Computed values

PET-MAD-S 1.6 (machine-learned potential) run on Si₇Sn [P4̄m2], -1.2% biaxial strain in the (001) plane finished: orientation-averaged phonon thermal conductivity at room temperature = 42.65 W/(m·K), κph(300 K) perpendicular to the c axis = 51.89 W/(m·K), lattice thermal conductivity parallel to c (300 K) = 24.15 W/(m·K), isotopically pure lattice thermal conductivity κ_pure at room temperature, averaged over x, y and z = 46.87 W/(m·K)
vdW-DF-cx run on NbF4 [I4/mmm], +2% uniaxial strain along [100] finished: calculated band-gap energy = 0.0 eV
r²SCAN run on L12 Pt₃Sn [Pm3̄m], +1% biaxial strain in the (111) plane finished: calculated band-gap energy = 0.0 eV
MACE-MPA-0 (machine-learned potential) run on Co₂Hf₃In₃ [P6̄2m] finished: incompressibility = 122 GPa
GGA-PBEsol run on BaO₄Pb₃ [I4mm], -0.75% uniaxial strain along [100] finished: total (electronic + ionic) dielectric constant = 17
WC run on NTi₂Zn [C2/m] finished: N(E) within ~0.4 eV of EF = 0.605 states/eV per atom
GGA-PBEsol run on Ba₄Ge₂S₇Se [P1], on the lattice of Ba4Si2SeS7 finished: lowest optical-branch frequency at the BZ center (negative for an imaginary mode) = 50.09 cm⁻¹, direction-averaged optical dielectric constant = 5.668, directionally averaged long-wavelength refractive index = 2.381
PET-MAD-S 1.6 (machine-learned potential) run on S₄SnThTl₂ [P2/m] finished: lowest optical-branch frequency at the BZ center (negative for an imaginary mode) = 23.34 cm⁻¹
r2SCAN+D3(BJ) run on cubic N₄Si₃, +1.8% shear strain between [001] and [110] finished: E_strain = 3.015 meV per atom, shearing stress = 6.568 GPa
GGA-PBEsol run on ZrGeO4 [I41/amd], +0.5% biaxial strain in the (001) plane finished: lowest optical-branch frequency at the BZ center (negative for an imaginary mode) = 106.4 cm⁻¹, orientation-averaged phonon thermal conductivity at room temperature = 13.46 W/(m·K), κph(300 K) perpendicular to the c axis = 12.38 W/(m·K), lattice thermal conductivity parallel to c (300 K) = 15.62 W/(m·K), isotopically pure lattice thermal conductivity κ_pure at room temperature, averaged over x, y and z = 13.67 W/(m·K)
HSE06+D3(BJ) run on CCl2F2 [Fdd2], at 6 GPa (remark: without LO-TO splitting) finished: highest phonon wavenumber at q = 0 (without LO–TO splitting) = 1181 cm⁻¹
HSE run on HfRhPtAl [I-4m2] finished: N(E) within ~0.2 eV of EF = 0.113 states/eV per atom
PET-OMAD-S (machine-learned potential) run on AuMoNb₂ [P4/mmm] finished: formation energy = -0.1 eV/atom
HSE run on Cu₃KSSe [P3m1] finished: mean atomic volume = 26 Å3/atom
PET-OMAD-S (machine-learned potential) run on Al₃Pb [Pm3̄m] finished: maximum zone-centre vibrational frequency of the computational cell = 188.4 cm⁻¹
PET-OMat-S (machine-learned potential) run on Ag₄Cu [I4/mmm] (remark: without LO-TO splitting) finished: highest phonon wavenumber at q = 0 (without LO–TO splitting) = 181 cm⁻¹
WC run on AlCo₂Ni [P4/mmm], at 6 GPa finished: magnetic moment = 0.7 Bohr magnetons per atom
r2SCAN+D3(BJ) run on orthorhombic CuGeO3 [Pmma], -0.5% biaxial strain in the (001) plane (remark: not the ground state) finished: maximum first-shell bond length around copper = 1.930 Å, out-of-plane strain normal to (001) = 0.505 %
LDA run on CaFS [C2/m] finished: average electron effective mass = 1.17 m_e
r2SCAN+D3(BJ) run on AcK₂LaS₄ [P2/m] (remark: without LO-TO splitting) finished: highest phonon wavenumber at q = 0 (without LO–TO splitting) = 258 cm⁻¹
HSE12s run on AlNbO₄ [I4₁md], +2.25% shear strain between [001] and [100] finished: calculated band-gap energy = 4.1 eV
PBE0 run on Ba2ZnO3 [Cmc21] finished: calculated band-gap energy = 4.1 eV
SevenNet-0 (machine-learned potential) run on BiCl₆CsCu₂ [R3̄], -3% uniaxial strain along [0001] finished: E_strain = 0.446 meV per atom, uniaxial stress (tension positive) = -0.120 GPa
HSE run on Al₂SSe₃Sn₂ [Fmm2], -1.5% uniaxial strain along [010] finished: N(E) within ~0.2 eV of EF = 0.228 states/eV per atom, E_strain = 0.457 meV per atom, uniaxial stress (tension positive) = -0.351 GPa